First-principles data

Task: estimate the HSE06 on r2SCAN geometries result for an O atom (bonded to 1 In and 3 Zn; 2.65 Å from the defect) at an O vacancy holding two H (charge +2; as one H on metal and a hydroxyl; the missing O was bonded to 3 In and 1 Zn; nearest metals In at 2.2 Å, In at 2.4 Å, Zn at 2.5 Å, In at 3.1 Å and In at 3.2 Å) in In-Ga-Zn oxide (amorphous, 1:3:6 metal atomic ratio) (remark: such values missed their lab check; a learned potential made the glass).
Answer: quadrupole coupling C_Q of ¹⁷O -2.53 MHz

Q: What does harmonic transition-state theory on rev-vdW-DF2 give for the reaction Al(C2H5)3* → Al(C2H5)2* + C2H5* on Al-terminated γ-TiAl(110) precovered with 6.6 I per nm² (1.37 nm² cell) (remark: this method missed its lab check on clean surfaces' barriers; the surface itself rearranges; may include a further rebuilding of the surface; only an estimate, as no saddle converged; may be too fast, as any rise to the separated fragments isn't counted)?
A: The log10 of the forward rate constant in s⁻¹ (200 °C) is -4.5, the log10 of the forward rate constant in s⁻¹ (300 °C) is -1.9, the log10 of the forward rate constant in s⁻¹ (400 °C) is -0.1 and the log10 of the reaction probability per collision from the gas (300 °C, if the layer doesn't block it) is -13.7.

Q: What does r2SCAN+rVV10 give for the band of the Si-Si stretch of SiH bonded to two Cl and Si (mixed with the motion of the slab's own bonds; symmetric Si-Cl stretch of Cl bonded to Si; one mode per cell) at the reacting site after the step SiHCl3(g) → SiHCl2* + Cl* (at the two atoms of one dimer (bare Si and bare Si)) on Si(001)-(2×1):Cl surface (termination intact outside the sites involved) (2.4 nm² cell) (remark: the product may have lower forms; less sure, as it couples to atoms that were held)?
A: The harmonic wavenumber is 431 cm-1 and the harmonic wavenumber with D in place of H is 427 cm-1.

Q: What does DFT (r2SCAN) give for N_O–B_Mg in MgO (charge 0)?
A: The Bader charge of Mg (one atom 3.0 Å from the defect's centre) is 1.66 e, the Bader charge of O (mean over 2 atoms 3.1 Å from the defect's centre) is -1.67 e, the Bader charge of O (one atom 3.5 Å from the defect's centre) is -1.64 e, the Bader charge of Mg (mean over 2 atoms 4.2 Å from the defect's centre) is 1.67 e and the Bader charge of Mg (one atom 4.7 Å from the defect's centre) is 1.66 e.

Q: What does HSE06 on r2SCAN+rVV10 geometries give for Nd:HfO2 in the antipolar Pbca phase, 6.25 cation% Nd, with compensating V_O on 1.56% of O sites (clamped to the polar phase's (001) plane at 0% biaxial strain, in its own lowest orientation, one quasi-random Hf30Nd2O63 cell) (remark: not checked against measurements; 4f levels left out)?
A: The highest filled level relative to the polar Pca21 film's (aligned at the anions) is -0.09 eV and the lowest empty level relative to the polar Pca21 film's (aligned at the anions) is 0.70 eV.

Task: estimate the harmonic transition-state theory on optB88-vdW//rev-vdW-DF2 result for the reaction Mo(CH2CHCH2)Cp(CO)2* + O* → MoCp(CO)2* + CH2CH(CH2)O* on Mo(110) precovered with 9.1 O per nm² (1.75 nm² cell) (remark: the same calculation in rev-vdW-DF2 missed its lab check on clean surfaces' barriers; the barrier may be too high, as the path starts above the reactants' lowest state; the layer rearranges into a higher form than its reference, and a lower one may exist; the barrier may be too low, as DFT didn't follow the whole path; DFT didn't follow the whole path; may be too fast, as any rise to the separated fragments isn't counted).
Answer: log10 of the forward rate constant in s⁻¹ (200 °C, per site at unit coverages) -7.8, log10 of the forward rate constant in s⁻¹ (300 °C, per site at unit coverages) -4.3 and log10 of the forward rate constant in s⁻¹ (400 °C, per site at unit coverages) -1.8

Q: What does DFT (r2SCAN) give for Mn at a Si site of the [001] Σ5 (310) symmetric tilt grain boundary in C1 (CaF2-type) NiSi2 (substituting for Si 1.1 Å from the boundary plane, one solute atom per 0.92 nm²) (remark: not checked against measurements)?
A: The segregation energy from a substitutional site in bulk NiSi2 (negative if bound) is 0.40 eV.

Q: What does TASK give for C in place of O with additional H near the interface of amorphous SiO2 atop amorphous InGaZnO4 in model 2 (3.4 Å into the amorphous InGaZnO4 from interface 2) (remark: one site in one model; a metastable level in HSE06; the glass itself may hold the carrier; the passivant doesn't stay bonded at the defect; includes a wider rearrangement of the stack; an unsure charge correction; its depth differs with its charge; the same calculation in HSE06 missed its lab check)?
A: The transition level above valence band of amorphous InGaZnO4 (+7/+5) is 1.65 eV and the transition level above valence band of amorphous InGaZnO4 (+5/+3) is 1.79 eV.